Simulation summary

GaAlSb2 in P-4m2, neutral Sb vacancy (next to 2 Al and 2 Ga), 48-atom cell | hybrid DFT (HSE06) | calculated ε(lowest unoccupied) − ε(highest occupied) 0.000 eV
tetragonal Co2CsS2 in I4/mmm, (101) facet, film 7.1 angstroms in thickness | DFT (PBEsol) | density of electronic states g(E) within roughly 0.2 eV on either side of the Fermi level 0.657 states/eV per atom | largest atomic spin magnetic moment 0.000 Bohr magnetons
hexagonal IrLaSb in P-62m, (10-10) facet, film 12.9 angstroms in thickness | optB88-vdW (remark: doubtful: it includes the strain energy of another functional's geometry) | surface energy 1.12 J m-2
trigonal zirconium(IV) molybdate in P-3m1 | HSE06+D3 | cell parameter a 5.865 Å | unit cell dimension c 6.060 Å | D_calc 3.781 g cm⁻³ | mean NN distance 1.771 Å | avg. distance from Mo to its 4 NNs 1.754 Å; vs measured: ZrMo2O8 (monoclinic, C2/c): density = 4.771 g/cm³ (powder, X-ray density, X-ray diffraction)
tetragonal SnGeSi4 in I-4m2, neutral germanium on the silicon site (next to 2 Ge and 2 Si), cell size N_atoms = 30 | DD-r2SCANH | calculated largest eigenvalue gap in the neighborhood of the Fermi level 0.780 eV | calculated ε(lowest unoccupied) − ε(highest occupied) 0.780 eV
CoNi5 in Cmmm | DFT (PBEsol) | min. optical phonon freq. at Γ (imag. as negative) 193.6 cm⁻¹
tetragonal TaTi5Sb2 in P-4m2 | r2SCAN+SOC | density of electronic states g(E) within roughly 0.4 eV on either side of the Fermi level 1.294 states/eV per atom
monoclinic Lu3LaO6 in Cm | MACE-MPA-0 (machine-learned potential) | Debye temperature from elastic constants 313.2 K
tau-MnAl in P4/mmm, Ag substituting for Mn, 1 in 16 | r2SCAN+rVV10 | density of electronic states g(E) within roughly 0.4 eV on either side of the Fermi level 0.515 states/eV per atom | spin polarization around the Fermi energy -35.17 % | largest atomic spin magnetic moment 3.072 Bohr magnetons
monoclinic Ge2N2O in Cm, tantalum substitutional on germanium, 1 in every 12 substituted | DD-PBE0 | calculated largest eigenvalue gap in the neighborhood of the Fermi level 3.381 eV | calculated ε(lowest unoccupied) − ε(highest occupied) 1.647 eV | net spin magnetic moment per cell 1 Bohr magnetons | largest atomic spin magnetic moment 0.368 Bohr magnetons
rhombohedral Zn2RbBO3Br2 in R32, sulfur substitutional on bromine, 1 in every 8 substituted | DFT (PBEsol) | net spin magnetic moment per cell 1 Bohr magnetons | largest atomic spin magnetic moment 0.538 Bohr magnetons
hexagonal SnZnCa in P6_3mc | hybrid DFT (HSE06) | density of electronic states g(E) within roughly 0.2 eV on either side of the Fermi level 0.074 states/eV per atom
monoclinic ZnBa2O3 in C2/c, sodium substitutional on barium (site 2 of 2), 1 in every 8 substituted | r2SCAN+rVV10 | ΔE_sub 4.27 eV
trigonal PdRh2Mg6 in P-3m1, (10-10) facet, film 7.8 angstroms in thickness | hybrid DFT (HSE06) (remark: doubtful: it includes the strain energy of another functional's geometry) | surface energy 1.35 J m-2
orthorhombic Al2Ag3Cu3 in Pmm2 | hybrid DFT (HSE06) | density of electronic states g(E) within roughly 0.4 eV on either side of the Fermi level 0.244 states/eV per atom
monoclinic Bi2AsS2 in C2/m, (010) facet, film 6.1 angstroms in thickness | DFT (LDA) | ionization energy 5.09 eV
monoclinic CoSeBr in C2/m, sheet, 3L | rVV10 | ionization energy 5.44 eV
orthorhombic yttrium indate in Pnma, (100) facet, film 11.6 angstroms in thickness | DFT (PBEsol) | electron affinity 3.91 eV
tetragonal Ba8Sr3CaN4Bi4 in I4/mmm | SevenNet-0 (machine-learned potential) | shear modulus (VRH average) 19.14 GPa | polycrystalline Young's modulus (Hill) 49.75 GPa | max. Γ phonon freq. (computed cell) 318.9 cm⁻¹ | formation energy referenced to the P4/mmm phases of Ba2SrNBi and Ba2CaNBi -0.307 meV per atom | Poisson's ratio (Hill) 0.300 | longitudinal sound velocity vl (polycrystalline) 3.414 km/s
gallium(III) fluoride, (10-10) film, ~7 Å thick, outermost F replaced by Cl | hybrid DFT (HSE06) | calculated energy band gap 5.84 eV
trigonal GaCrTaC in P-3m1, (11-20) facet, film 4.5 angstroms in thickness | DFT (r2SCAN) (remark: doubtful: the cells may be in different spin or electronic states, so their differences needn't come from the stated change) | surface energy 2.42 J m-2
monoclinic CuGe2As3 in Cm, selenium substitutional on arsenic (next to 2 Cu and 2 Ge), 1 in every 15 substituted | DFT (r2SCAN) | cell parameter a 6.888 Å | lattice parameter b 11.85 Å | unit cell dimension c 4.014 Å | average distance from the impurity site to the 4 nearest atoms 2.448 Å | change in average atomic volume 0.853 %
trigonal VNb2CN2 in P3m1, neutral vacancy on the vanadium sublattice (next to 6 N), cell size N_atoms = 48 | DFT (r2SCAN) | average outward displacement of the defect's nearest neighbors 0.103 Å | maximum host-atom displacement 0.107 Å
Mg5Rh6Cu in Immm, (001) surface, 13.0 Å film | r2SCAN+SOC | density of electronic states g(E) within roughly 0.2 eV on either side of the Fermi level 0.987 states/eV per atom
tetragonal Al2AuZr2 in P4/mbm, (100) facet, film 19.7 angstroms in thickness | r2SCAN+SOC | calculated energy band gap 0.00 eV
orthorhombic Al2Ga3P4Sb in Imm2, (010) facet, film 7.9 angstroms in thickness | sX-LDA | calculated energy band gap 0.87 eV
cubic terbium hexaboride in Pm-3m, (111) facet, film 9.4 angstroms in thickness | DFT (PBEsol) | surface energy 1.70 J m-2
orthorhombic Pt3W in Pmmn, (001) facet, film 9.7 angstroms in thickness | hybrid DFT (HSE06) | calculated energy band gap 0.00 eV
cubic PtSi2 in Fm-3m, zinc substitutional on platinum, 1 in every 16 substituted | DFT (r2SCAN) | density of electronic states g(E) within roughly 0.4 eV on either side of the Fermi level 0.310 states/eV per atom
NaTlS3 in Cm, neutral Tl vacancy, 30-atom cell, from the pure elements | DFT (r2SCAN) | formation energy 1.37 eV
chalcopyrite CuBSe2, palladium substitutional on copper, 10% Pd-doped | DFT (PBEsol) | net spin magnetic moment per cell 0.925 Bohr magnetons | largest atomic spin magnetic moment 0.314 Bohr magnetons
monoclinic AlSc2Y2N5 in C2/m | r2SCAN+SOC | average volume per atom 12.1 Å^3/atom